When the reaction HCOOH* → CHOH* + O* on Ru(0001) precovered with 2.0 CH2CHCHCH2 per nm² (1.02 nm² cell) is calculated with optB88-vdW//rev-vdW-DF2 (remark: the same calculation in rev-vdW-DF2 missed its lab check on clean surfaces' barriers; any barrier to entering the layer is left out), the apparent activation barrier, referenced to the gas-phase reactant is -0.13 eV.

We ran r²SCAN on K on Pt's site in PtAl2 in Fm-3m (remark: not checked against measurements) and found that its solution energy of K relative to bulk K and bulk Pt is 5.53 eV.

When the gas-phase ligand exchange Pt(CH3)3Cp + SiH3N(CH3)2 → Pt(N(CH3)2)(CH3)2Cp + SiH3CH3 is calculated with ωB97M-V//ωB97X-D3(BJ), the Eckart κ(T) for the highest transition state at T = 100 °C is 1, the Eckart κ(T) for the highest transition state at T = 200 °C is 1, the Eckart κ(T) for the highest transition state at T = 300 °C is 1 and the Eckart κ(T) for the highest transition state at T = 400 °C is 1.

When interstitial Mn in α-Al2O3 in R-3c (charge +3, 2 unpaired electrons, no free-carrier scattering, 1e20 defects/cm³, averaged over directions) is calculated with PBEsol (partly with r2SCAN force constants) + T-matrix and Boltzmann transport (remark: the same calculation in r2SCAN missed its lab check on dopants that give free carriers; the defect's scattering is probably a little low; leaves out scattering by the defect's spin or reorientation), the relative decrease in lattice thermal conductivity κ<sub>L</sub> at 300 K is 27 % and the Δ(1/κ) at 300 K is 10 m K/kW.

When C on B's site next to a vacancy of B in h-BN in P63/mmc (at the measured lattice, charge -2, atom: N with 1 C at 1.28 Å and 1 B at 1.41 Å, 1.3 Å from the defect) is calculated with HSE06 ΔSCF on r2SCAN geometries (remark: such values missed their lab check), the E<sub>B</sub>(N 1s) − E<sub>B</sub>(N 1s, perfect crystal) is -2.93 eV.

We ran PBEsol ΔSCF on r2SCAN+rVV10 geometries on a Cl atom (bonded to Hf of the surface) of reacted WCl6 (split into Cl5W (on Hf and O) and Cl (on Hf)) on OH-terminated amorphous HfO<sub>2</sub> (6.7 OH nm⁻²) (adsorbate coverage of 0.84 per nm²) (remark: its lab check passed, but had no case like this; one small patch, and a learned potential made the glass; other products may be lower) and found that its BE(Cl 2p3/2) relative to E<sub>vac</sub> of the surface prior to adsorption (single-line experimental calibration) is 202.62 eV.

When an ordered monolayer of the amine C6H7N (R-NH2 → RNH2*, R = phenyl) on unmodified MgO (100) surface (4.55 molecules/nm², 2 per cell) is calculated with optB88-vdW on rev-vdW-DF2 geometries (remark: not checked against measurements; not every molecule is bonded to the surface), the SAM formation energy per molecule vs the unfunctionalized surface and gas-phase precursor (negative if exothermic) is -1.09 eV.

When a ferroelectric Pca2_1 ZrO<sub>2</sub>(001) film sandwiched between Ti-terminated TiN(111) electrodes under short-circuit conditions (8 cation planes thick, rock-salt TiN strained to fit the film, abrupt single-domain model, polarization counted from cubic fluorite, with 1/2 H added for each outermost cation at its top interface, polarized away from the top interface) is calculated with TASK on r2SCAN+rVV10 geometries (remark: not checked against measurements; a band edge is near the Fermi level in r2SCAN+rVV10, so carriers may spill into the film), the out-of-plane internal field E<sub>int</sub> in the film (positive if parallel to the polarization) is -3.8 MV/cm.

When the reaction O-SiH3* + OH → O-SiH2* + H2O (hydrogen abstraction by a radical; following O-H* + SiH3(NiPr2) → O-SiH3* + HNiPr2; the grafted Si is bonded to one O of the surface) on α-cristobalite SiO<sub>2</sub>(101) surface with 4.9 single silanol groups/nm² (simulation box cross-sectional area: 1.63 nm2) is calculated with r2SCAN+rVV10, the vibrational zero-point energy of the separated products relative to the separated reactants is 0.07 eV.

When the gas-phase ligand exchange Sb(N(CH3)2)3 + Zn(C2H5)2 → Sb(N(CH3)2)2(C2H5) + Zn(N(CH3)2)(C2H5) is calculated with transition-state theory with Eckart tunneling on PBE0-D3(BJ)//ωB97X-D3(BJ) (remark: not checked against measurements), the log10 k at 100 °C (high-pressure limit, k in cm³ molecule⁻¹ s⁻¹) is -23.3, the log10 k at 200 °C (high-pressure limit, k in cm³ molecule⁻¹ s⁻¹) is -21.9, the log10 k at 300 °C (high-pressure limit, k in cm³ molecule⁻¹ s⁻¹) is -21.0 and the log10 k at 400 °C (high-pressure limit, k in cm³ molecule⁻¹ s⁻¹) is -20.3.

When a Ga atom (bonded to 4 O at 1.82 to 1.89 Å) (the higher in coupling of 2 such) in a-InGaO (In:Ga = 3:1) (defect-free quenched configuration #6) is calculated with LAK on r2SCAN geometries (remark: such values missed their lab check; a learned potential made the glass; the sign means little, as η is near 1), the C_Q(⁷¹Ga) is 25.1 MHz.

We ran r²SCAN on a Zn atom (with a share of the trapped electrons; neighbours O at 1.93, 1.98 and 2.05 Å; nearest metal In at 2.56 Å; 2.19 Å from the defect) at an O vacancy holding one H (charge -1; as H on metal; the missing O was bonded to 2 In, 1 Ga and 1 Zn; nearest metals Ga at 2.1 Å, In at 2.2 Å, Zn at 2.2 Å, In at 2.4 Å and Zn at 3.2 Å) in non-crystalline In–Ga–Zn oxide with [In]:[Ga]:[Zn] = 1:3:2 (remark: such values missed their lab check; a learned potential made the glass; it may ionize in a larger cell; metals trap two of the electrons, and in HSE06 such forms are almost never as stable as charge +1) and found that its C_Q(⁶⁷Zn) is 15.3 MHz and its η<sub>Q</sub> is 0.44.

We ran r2SCAN + T-matrix and Boltzmann transport on a Nb substitutional in alpha-Ge (1 × 10²⁰ cm⁻³ neutral defects, each with 1 unpaired electron and Nb off the site, effectively an interstitial with an adjacent vacancy) (remark: this method missed its lab check; leaves out scattering by the defect's spin or reorientation; rough, as its electronic state depends on the k-points) and found that its κ<sub>ph</sub> at 300 K for a 20 nm phonon-boundary scattering length is 5.08 W/mK, its κ<sub>ph</sub> at 300 K for a 100 nm phonon-boundary scattering length is 8.17 W/mK and its κ<sub>ph</sub> at 300 K for a 1000 nm phonon-boundary scattering length is 13.2 W/mK.

When MgF<sub>2</sub> in #136 (rutile-type, [001] shear of (110) planes, otherwise stress-free) is calculated with r²SCAN, the normal strain ε<sub>n</sub> across the shear plane at γ = 1.4% is 0.0 %, the normal strain ε<sub>n</sub> across the shear plane at γ = 3.5% is 0.0 %, the normal strain ε<sub>n</sub> across the shear plane at γ = 7% is 0.2 %, the normal strain ε<sub>n</sub> across the shear plane at γ = 10.5% is 0.5 %, the normal strain ε<sub>n</sub> across the shear plane at γ = 14% is 0.9 % and the normal strain ε<sub>n</sub> across the shear plane at γ = 17.5% is 1.4 %.

We ran GGA-PBEsol on interfacial P at coincident Rh(111)/Ti(0001) (1 solute per 1.00 nm², 16:13 surface unit cell match, twist angle 13.9°, Ti strain 1.6% and 1.6%) (remark: not checked against measurements; an idealized interface, with no sites tried inside the Ti) and found that its minimum segregation energy over all sites, relative to a substitutional site in bulk Rh (negative if bound) is -0.94 eV.

When an O atom (bonded to 1 H at 0.98 Å, 1 Ga at 1.91 Å and 1 Zn at 2.04 Å; bonded to the added H; 1.6 Å into the amorphous InGa3Zn2O8 from the interface) at Sn on Ga's site with added H (charge 0; 1.1 Å into the amorphous InGa3Zn2O8 from the interface) in a stack of a-Al<sub>2</sub>O<sub>3</sub>/a-InGa<sub>3</sub>Zn<sub>2</sub>O<sub>8</sub> stack is calculated with r2SCAN ΔSCF on HSE06 geometries (remark: atoms' shifts narrowly missed their lab check; one small model of the interface), the O 1s core-level shift relative to the same atom in the defect-free structure is 0.88 eV.

When Y migration by the vacancy mechanism in TaB2 in P6/mmm (on Ta's site, paired with a vacancy of Ta) is calculated with PBEsol on r2SCAN geometries (remark: not checked against measurements; activation energies built on it missed their lab check), the migration barrier within the (001) plane is 6.55 eV, the upper bound on the 3D migration barrier is 10.41 eV and the maximum saddle-point energy of the dopant-moving jumps, with the lowest dopant–vacancy pair as zero is 5.88 eV.

We ran DD-PBE0 on HSE06 geometries on the Ge–Si complex (Ge<sub>Zr</sub>–Si<sub>Zr</sub>) in m-ZrO<sub>2</sub> (charge +1, spin 1/2, about C1 symmetry, nucleus: Zr with 7 O at 2.04 to 2.29 Å, 2.19 Å from the atom with the most spin) (remark: the isotropic part lacks core polarization) and found that its axial hyperfine parameter b of ⁹¹Zr (defined by A∥ = a + 2b) is -0.96 MHz.

When dissociative electron attachment to gas-phase BCl<sub>2</sub>(NC<sub>4</sub>H<sub>8</sub>) yielding Cl⁻ and BCl(NC<sub>4</sub>H<sub>8</sub>) (ligand: pyrrolidino) is calculated with ωB97M-V//ωB97X-D3(BJ) (remark: not checked against measurements), the thermochemical onset at 0 K is 1.72 eV.

We ran binary-encounter-Bethe (BEB) theory on G0W0 levels//ωB97X-D3(BJ) on gaseous WH2F4 (name: tetrafluorodihydridotungsten) (remark: not checked against measurements) and found that its k<sub>iz</sub> (Maxwellian, T<sub>e</sub> = 2 eV) is 4.4e-17 m³/s, its k<sub>iz</sub> (Maxwellian, T<sub>e</sub> = 3 eV) is 6.2e-16 m³/s, its k<sub>iz</sub> (Maxwellian, T<sub>e</sub> = 5 eV) is 6.2e-15 m³/s and its k<sub>iz</sub> (Maxwellian, T<sub>e</sub> = 10 eV) is 4.5e-14 m³/s.

We ran GGA-PBEsol on randomly placed Rh atoms on Cu sites in Cu in #225 (2.9 defects per 100 lattice sites) and found that its rms displacement u<sub>rms</sub> of atoms from their lattice sites is 0.02 Å and its largest principal strain against the equal-volume perfect lattice in any cell, good to 2 points is 0.2 %.

We ran harmonic transition-state theory on r2SCAN+rVV10//rev-vdW-DF2 on the reaction HfH(cyclo[CCHCHCHCH])CpCl* → HfH(cyclo[CCHCHCHCH])Cl* + (Cp)* on Hf/N-terminated HfN(100) (remark: the same calculation in rev-vdW-DF2 missed its lab check on barriers; the barrier may be far too high, as the path may not begin at the reactant's lowest pose; the saddle is mainly another motion than the bond's breaking) and found that its base-10 logarithm of the forward reaction rate constant in s⁻¹ at 200 °C is 3.0, its base-10 logarithm of the forward reaction rate constant in s⁻¹ at 300 °C is 4.6, its base-10 logarithm of the forward reaction rate constant in s⁻¹ at 400 °C is 5.8 and its log10(k<sub>rev</sub>/s⁻¹) at 300 °C, per site at unit coverages is 3.0.

We ran HISS on the F interstitial in bixbyite In<sub>2</sub>O<sub>3</sub> in #206 (total spin moment of 2 μB in the +1 charge state and 1 μB in the 0 charge state) (remark: the same atoms are lower as another defect) and found that its offset ΔQ of the potential energy curve minima for charge states +1 and 0 is 3.38 amu^½ Å and its maximum atomic displacement between charge states +1 and 0 is 0.20 Å.

We ran rev-vdW-DF2 on the band of the Ga-O stretch of OH bonded to Ga (2 modes per cell) at the reacting site after the step O-HfCl3* + H2O → O-HfCl2(OH)* + HCl (earlier: HfCl4 binds at O-H and loses Cl as HCl) on a-InGaZnO<sub>4</sub> (6.9 OH/nm²) (computational cell 1.2 nm² in area) (remark: such values missed their lab check in r2SCAN+rVV10; one small patch, and a learned potential made the glass; other bonds also changed, which the equation doesn't show; the product may have lower forms) and found that its intensity-weighted average harmonic wavenumber is 613 cm-1.

We ran r2SCAN+rVV10 on polar orthorhombic Hf<sub>0.5</sub>Zr<sub>0.5</sub>O<sub>2</sub> (space group 29) with cation-site Ba at 3.12% and compensating O vacancies on 1.56% of the O sublattice (Zr<sub>16</sub>Hf<sub>15</sub>BaO<sub>63</sub> SQS (one configuration), (001) film strained biaxially by -1%, collective polarization reversal, o-t-o path) (remark: this method missed its lab check; real films switch at far lower fields) and found that its intrinsic coercive field for forward switching, from the steepest slope of the energy path is 13.2 MV/cm and its intrinsic coercive field from the maximum slope of the switching path, backward is 4.2 MV/cm.

When the Ga–Pt complex (Ga<sub>Si</sub>–Pt<sub>Si</sub>) in c-Si (charge 0, spin 1/2, about Cs symmetry, nucleus: Si with 3 Si at 2.34 to 2.36 Å and 1 Ga at 2.39 Å, 4.01 Å from the atom with the most spin) is calculated with DD-PBE0 on HSE06 geometries, the spin density integrated over the atom's Voronoi cell is 0.041 electrons.

When a Si-site vacancy close to the interface of a HfO<sub>2</sub>/SiO<sub>2</sub> bilayer on Si(001) (in Si, 3.0 Å from interface 1 (upper Si(001) face in contact with SiO<sub>2</sub>), site coordinated by 4 Si) is calculated with r²SCAN (remark: one site in one model; a nearby site is lower; a lower state of another sort isn't counted; not converged with the cell's size; the same calculation in HSE06 missed its lab check), the U_eff = E(q+1) + E(q−1) − 2E(q) at q = 0 is 0.29 eV and the U_eff = E(q+1) + E(q−1) − 2E(q) at q = -1 is 0.34 eV.

When the aqueous conversion of [Sc(C4H5O6)(H2O)6]²⁺ (dodecahedral, singlet, ligand bound by 1 alcohol OH and 1 carboxyl O, protonated at alcohol O, carboxyl O and coordinated alcohol O) to [Sc(C4H5O6)(H2O)7]²⁺ (square antiprismatic, singlet, ligand bound by 1 carboxyl O, protonated at alcohol O ×2 and carboxyl O) (balanced by liquid water; ligand, in any protonation state: L-tartrate) is calculated with LC-ωPBE-D3(BJ)/SMD//B3LYP-D4 with no outer waters (remark: not checked against measurements), the standard Gibbs energy change at 25 °C is 14.9 kJ mol⁻¹.

We ran one-shot HSE06 on r2SCAN+rVV10 orbitals and geometries on an antipolar Pbca Hf<sub>0.5</sub>Zr<sub>0.5</sub>O<sub>2</sub> (001) slab in vacuum (6 cation layers) (indexed to a 10.0 × 5.2 × 5.1 Å unit cell, Hf and Zr on alternate planes, unpassivated slab, 1 Sr in place of Hf and 1 missing O per 53 Å² in-plane cell, dopants in the innermost layers) (remark: not checked against measurements; the doped film is only metastable; includes a rearrangement of a face) and found that its energy to dissolve NaCl-structure SrO in the host and precipitate monoclinic HfO<sub>2</sub> is 0.707 eV per Sr.

We ran r2SCAN + transition-state theory on oxygen vacancy (V_O) in amorphous indium zinc oxide with In:Zn = 1:1 (remark: a learned potential made the glass; not checked against measurements) and found that its standard deviation across samples of the Arrhenius activation energy of defect diffusion, charge state +2, 100 to 400 °C is 0.15 eV.

When Si<sub>2</sub>Cl<sub>6</sub>* → 2 SiCl<sub>3</sub>* on Si-terminated CoSi<sub>2</sub>(111) with 5.4 CH<sub>2</sub>CHCH<sub>2</sub>/nm² preadsorbed (slab area 1.12 × 10⁻¹⁴ cm² per cell) is calculated with r2SCAN+rVV10//rev-vdW-DF2 (remark: the same calculation in rev-vdW-DF2 missed its lab check on clean surfaces' barriers; the surface itself rearranges; no saddle, and the path may rise further), the maximum energy along the proposed reaction path, relative to the adsorbed reactant is 2.69 eV and the maximum energy along the proposed reaction path, relative to the gas-phase reactant is 2.06 eV.

We ran PW6B95-D3(BJ)//ωB97X-D3(BJ) on the gas-phase protolysis NiCl2 + CH3SH → Ni(CH3S)Cl + HCl (remark: the same calculation in ωB97M-V missed its lab check on transition metals' reaction enthalpies) and found that its Δ<sub>r</sub>H(298 K) is 31.7 kJ mol⁻¹.